We ran ωB97X-D3(BJ) on the transition state of the gas-phase protolysis Ti(CH3)2Cp2 + HI → Ti(CH3)2CpI + CpH (step 1 of 2 along the singlet reaction coordinate) and found that its Ti-C bond length (bond that breaks during the reaction) is 2.48 Å, its Mayer bond order of the Ti–C bond broken in the reaction is 1.36, its H-I bond length (bond that breaks during the reaction) is 2.13 Å, its Mayer bond order of the H–I bond broken in the reaction is 0.45, its r(Ti–I) for the bond made in the reaction is 4.22 Å and its MBO of the Ti–I bond that forms in the reaction is 0.09.
We ran ωB97X-D3(BJ) on the gas-phase protolysis TiCpCl3 + N2H4 → Ti(NH2NH)Cl3 + CpH and found that its first reactant's reacting Ti–C bond length is 2.32 Å, its Mayer bond order of the reacting Ti-C bond in the first reactant is 2.13, its Hirshfeld partial charge on the Ti atom of the first reactant is 0.35 e, its reacting H-N bond distance in reactant 2 is 1.02 Å and its Mayer bond order of the reacting H-N bond in the second reactant is 0.99.